Simulation summary

harmonic transition-state theory on r2SCAN+rVV10//rev-vdW-DF2 predicts that IrF2(ads) → IrF(ads) + F(ads) on the Ir(100) surface (remark: the same calculation in rev-vdW-DF2 missed its lab check on barriers) has a log10 of the forward rate constant in s⁻¹ (200 °C) of 11.4, a log10 of the forward rate constant in s⁻¹ (300 °C) of 11.6, a log10 of the forward rate constant in s⁻¹ (400 °C) of 11.7 and a log10 of the backward rate constant in s⁻¹ (300 °C, per site at unit coverages) of 4.8.